Calculated properties

At the WC level, Ba3CaTe2Se2 (Cmmm) shows a calculated band gap of 1.6 eV.

According to vdW-DF3-opt1, the (100) surface of NbPd7 (I4/mmm) (7.8 Å film) has a calculated band gap of 0.0 eV.

At the HSE level, the (100) surface of intermetallic Ti₂In₃ (P4/m) (10.1-Å-thick slab) shows a calculated band gap of 0.0 eV.

According to r²SCAN, the (110) surface of LaYNi2Ge4 (Amm2) (5.9 Å film) has a calculated band gap of 0.0 eV.

According to rMS-RPBEl, NiSbO₄ (I4₁md) has a calculated band gap of 0.0 eV.

According to GGA-PBEsol, V3Cr3W2 (C2) (remark: doubtful: it relaxed to a cell whose proportions differ from the given one's by over 8%) has a calculated band gap of 0.0 eV.

According to HSE, the (110) surface of Rh2CoAl3 (P4/mmm) (8.3 Å film) has a calculated band gap of 0.0 eV.

According to vdW-DF-cx, the (100) surface of calcium scandium antimonide (CaScSb) (I4/mmm) (4.5-Å-thick slab) has a calculated band gap of 0.0 eV.

According to HSE, the (100) surface of intermetallic Ag₂In₂Sn (P4/mbm) (16.4-Å-thick slab) has a calculated band gap of 0.0 eV.

According to HSE06+D3(BJ), a nanosheet of Zr₂PS₂ (R3̄m) (2-layer) has a calculated band gap of 0.0 eV.

At the HISS+SOC level, intermetallic Sc₃Au₂Al₄ (C2/m) shows a calculated band gap of 0.0 eV.

According to HSE, the (101) surface of lanthanum cobalt antimonide (LaCoSb₂) (P4/nmm) (4.0-Å-thick slab) has a calculated band gap of 0.0 eV.

At the LDA level, HgMgGe₂As₄ (C2) shows a calculated band gap of 0.0 eV.

According to HISS, the (101̄0) surface of lanthanum rhodium germanide (La₂Rh₃Ge) (P6₃/mmc) (14.6-Å-thick slab) has a calculated band gap of 0.0 eV.

At the GGA-PBEsol level, the (010) surface of SrMg3SnN4 (Cm) (3.4 Å film) shows a calculated band gap of 0.5 eV.

According to PBEsol+DMFT, vanadium cobalt nickel silicide (V₂CoNi₂Si₄) (P3m1) has a calculated band gap of 0.0 eV.